- Hf₂CoAu (P2₁/m): MS-PBEl density of electronic states g(E) within roughly 0.2 eV on either side of the Fermi level 0.567 states/eV per atom
- Mg₄Pd₂Ag₃ (P3̄m1): MS1 density of electronic states g(E) within roughly 0.2 eV on either side of the Fermi level 0.344 states/eV per atom
- LaRhNiAl2 (P4/nmm), (100) surface, 4.3 Å film: BEEF-vdW density of electronic states g(E) within roughly 0.2 eV on either side of the Fermi level 0.586 states/eV per atom
- Hf2ZrTaSi2 (Fmm2), (110) surface, 4.5 Å film: HSE06 density of electronic states g(E) within roughly 0.2 eV on either side of the Fermi level 0.747 states/eV per atom
- (001) Pt₂GeSn surface (Pmmn), 13.7 Å thick film: HSE06 density of electronic states g(E) within roughly 0.2 eV on either side of the Fermi level 0.302 states/eV per atom
- (112̄0) Co₂NiCu₃ surface (P3m1), 4.9 Å thick film: vdW-DF-cx density of electronic states g(E) within roughly 0.2 eV on either side of the Fermi level 1.016 states/eV per atom, highest spin magnetic moment among all atomic sites 1.865 μ_B
- (010) BaAg surface (Pnma), 9.7 Å thick film: LDA density of electronic states g(E) within roughly 0.2 eV on either side of the Fermi level 0.741 states/eV per atom
- LaNiIn (P-62m): HSE06 density of electronic states g(E) within roughly 0.2 eV on either side of the Fermi level 0.699 states/eV per atom